{"compound": "YLuVAsO8", "space_group": "I-4m2", "method": "DFT-r2SCAN", "softest optical mode frequency at q = 0 (negative if unstable) [cm-1]": 89.44, "relative permittivity εr (electronic contribution, averaged over directions)": 3.704, "n∞ (orientational average)": 1.925, "ne − no": 0.165}
{"compound": "ZnAgZr2", "space_group": "P4/mmm", "method": "DFT-PBEsol", "volume per atom [Å3/atom]": 18.5}
{"compound": "TiSc2O5", "space_group": "Cmcm", "method": "PET-OMat-S (machine-learned potential)", "volume per atom [Å3/atom]": 12.8}
{"compound": "ZrTiGe", "space_group": "P4/nmm", "system": "in the TiVGe lattice", "method": "HSE12", "remark": "doubtful: the average over energy may be far from the value at the Fermi level itself, and can even change the other way", "electronic density of states near the Fermi level (within about 0.2 eV) [states/eV per atom]": 0.367}
{"compound": "GaAgCl3Br", "space_group": "P1", "method": "DFT-PBEsol", "theoretical direct band gap [eV]": 3.044}
{"compound": "SnAg3NaSe4", "space_group": "P-43m", "method": "DFT-PBEsol", "softest optical mode frequency at q = 0 (negative if unstable) [cm-1]": -36.54}
{"compound": "SrCO3", "space_group": "R3m", "system": "under uniaxial strain of +1% in the [1-100] direction", "experiment": "unstrained SrCO3 (strontianite): static permittivity 8.85 (at 167 kHz)", "method": "r²SCAN+D3(BJ)-ATM", "ε(0)": 7.8}
{"compound": "GaHf2C", "space_group": "R-3m", "method": "PET-MAD-S 1.6 (machine-learned potential)", "B0 [GPa]": 137}